Computed values

According to LAK on r2SCAN geometries, an O atom (bonded to 1 In, 1 Ga and 2 Zn; 3.21 Å from the defect) at interstitial H (charge -1; as a hydroxyl; nearest metals Zn at 2.4 Å, Zn at 2.6 Å, Ga at 2.7 Å, In at 2.7 Å and In at 3.0 Å) in amorphous indium gallium zinc oxide with an atomic ratio of In:Ga:Zn = 3:2:1 (remark: such values missed their lab check; a learned potential made the glass; metals trap two of the electrons, and in HSE06 such forms are almost never as stable as charge +1; includes a lasting rearrangement of the glass) has a C_Q (e²qQ/h) of ¹⁷O of -3.92 MHz.
At the HSE06 on r2SCAN geometries level, an O atom (bonded to 3 In and 1 Ga; 2.48 Å from the defect) at interstitial H (charge -1; as H on metal; nearest metals Ga at 1.5 Å, In at 2.0 Å, In at 2.8 Å, Ga at 3.1 Å and In at 3.5 Å) in amorphous indium gallium oxide with an atomic In:Ga ratio of 1:1 (remark: such values missed their lab check; a learned potential made the glass; usually not the lowest form at this charge) shows a C_Q (e²qQ/h) of ¹⁷O of -2.60 MHz.
At the HSE06 on r2SCAN geometries level, an O atom (bonded to 2 In and 1 Ga; 3.10 Å from the defect) at interstitial H (charge -1; as a hydroxyl; nearest metals Ga at 2.5 Å, In at 2.7 Å, Ga at 2.7 Å, In at 2.9 Å and Ga at 3.1 Å) in amorphous indium gallium zinc oxide with an atomic ratio of In:Ga:Zn = 3:1:1 (remark: such values missed their lab check; a learned potential made the glass; it may ionize in a larger cell; metals trap two of the electrons, and in HSE06 such forms are almost never as stable as charge +1; includes a lasting rearrangement of the glass) shows a C_Q (e²qQ/h) of ¹⁷O of 4.18 MHz.
According to r2SCAN meta-GGA, an O atom (bonded to 1 In and 2 Ga; 3.55 Å from the defect) at an O vacancy with one H 2.7 Å away (charge -1; as H on metal; the missing O was bonded to 1 In and 2 Zn; the metals nearest to the vacant site are Zn at 1.2 Å, Zn at 1.8 Å, In at 2.3 Å, Ga at 2.9 Å and Ga at 2.9 Å) in amorphous InGaZnO4 (remark: such values missed their lab check; a learned potential made the glass; metals trap two of the electrons, and in HSE06 such forms are almost never as stable as charge +1) has a C_Q (e²qQ/h) of ¹⁷O of 5.46 MHz and an asymmetry parameter η of the electric field gradient tensor of 0.79.
At the r2SCAN meta-GGA level, an O atom (bonded to 2 In and 1 Ga at 1.82 to 2.20 Å) in amorphous In-Ga oxide (In:Ga = 1:5) (defect-free, quenched sample 7) (remark: such values missed their lab check; a learned potential made the glass) shows a C_Q (e²qQ/h) of ¹⁷O of -3.37 MHz and an asymmetry parameter η of the electric field gradient tensor of 0.35.
At the HSE06 on r2SCAN geometries level, an O atom (bonded to 1 In and 3 Zn; 2.59 Å from the defect) at an O vacancy with one H 2.2 Å away (charge -1; as H on metal; the missing O was bonded to 2 In and 1 Zn; the metals nearest to the vacant site are Zn at 1.7 Å, In at 1.7 Å, In at 1.9 Å, Zn at 3.1 Å and Zn at 3.5 Å) in amorphous indium zinc oxide with an atomic In:Zn ratio of 1:1 (remark: such values missed their lab check; a learned potential made the glass; it may ionize in a larger cell; metals trap two of the electrons, and in HSE06 such forms are almost never as stable as charge +1) shows a C_Q (e²qQ/h) of ¹⁷O of 3.88 MHz.
At the HSE06 on r2SCAN geometries level, an O atom (bonded to 2 Ga and 2 Zn; 2.80 Å from the defect) at an O vacancy holding two H (charge 0; as two H on metals; the missing O was bonded to 2 Ga and 1 Zn; nearest metals Ga at 1.7 Å, Zn at 2.6 Å, Ga at 2.6 Å, Ga at 3.1 Å and Ga at 3.1 Å) in amorphous indium gallium zinc oxide with an atomic ratio of In:Ga:Zn = 1:2:1 (remark: such values missed their lab check; a learned potential made the glass; includes a lasting rearrangement of the glass) shows a C_Q (e²qQ/h) of ¹⁷O of 1.22 MHz.
According to LAK on r2SCAN geometries, an O atom (neighbours Ga at 1.86 Å (which has 5 O), Ga at 1.87 Å (4 O), Zn at 1.94 Å (3 O); 2.48 Å from the defect) at an O vacancy with one H 2.8 Å away (charge -1; as H on metal; the missing O was bonded to 2 Ga and 1 Zn; the metals nearest to the vacant site are Ga at 1.5 Å, Ga at 1.5 Å, Zn at 2.6 Å, Ga at 3.5 Å and Zn at 3.5 Å) in amorphous gallium zinc oxide with an atomic Ga:Zn ratio of 2:1 (remark: such values missed their lab check; a learned potential made the glass; metals trap two of the electrons) has a C_Q (e²qQ/h) of ¹⁷O of 4.67 MHz and an asymmetry parameter η of the electric field gradient tensor of 0.61.
At the LAK on r2SCAN geometries level, an O atom (bonded to 2 In and 2 Ga; 3.16 Å from the defect) at interstitial H (charge -1; as a hydroxyl; nearest metals Ga at 2.4 Å, Ga at 2.5 Å, Ga at 2.5 Å, In at 2.9 Å and Ga at 3.2 Å) in amorphous indium gallium oxide with an atomic In:Ga ratio of 1:2 (remark: such values missed their lab check; a learned potential made the glass; metals trap two of the electrons, and in HSE06 such forms are almost never as stable as charge +1) shows a C_Q (e²qQ/h) of ¹⁷O of 2.25 MHz.
According to HSE06 on r2SCAN geometries, an O atom (bonded to 2 In and 1 Ga; 3.23 Å from the defect) at interstitial H (charge +1; as a hydroxyl; nearest metals In at 2.3 Å, In at 2.5 Å, In at 2.8 Å, In at 2.8 Å and In at 2.8 Å) in amorphous indium gallium oxide with an atomic In:Ga ratio of 2:1 (remark: such values missed their lab check; a learned potential made the glass) has a C_Q (e²qQ/h) of ¹⁷O of 3.87 MHz.
At the r2SCAN meta-GGA level, an O atom (bonded to 1 In and 2 Ga; to 3 Ga without the defect; 3.79 Å from the defect) at an O vacancy holding one H (charge -1; as H on metal; the missing O was bonded to 1 In, 1 Ga and 2 Zn; nearest metals Zn at 1.9 Å, Zn at 2.0 Å, Ga at 2.2 Å, In at 2.2 Å and Ga at 3.4 Å) in amorphous In-Ga-Zn oxide (In:Ga:Zn = 1:4:1) (remark: such values missed their lab check; a learned potential made the glass; metals trap two of the electrons, and in HSE06 such forms are almost never as stable as charge +1; includes a lasting rearrangement of the glass) shows a C_Q (e²qQ/h) of ¹⁷O of 5.59 MHz and an asymmetry parameter η of the electric field gradient tensor of 0.49.
According to LAK on r2SCAN geometries, an O atom (bonded to 1 Ga and 2 Zn; 2.82 Å from the defect) at interstitial H (charge -1; as H on metal; nearest metals Zn at 1.6 Å, Zn at 2.2 Å, Zn at 2.4 Å, Zn at 2.8 Å and Ga at 2.8 Å) in amorphous gallium zinc oxide with an atomic Ga:Zn ratio of 1:1 (remark: such values missed their lab check; a learned potential made the glass; usually not the lowest form at this charge; includes a lasting rearrangement of the glass) has a C_Q (e²qQ/h) of ¹⁷O of 4.27 MHz.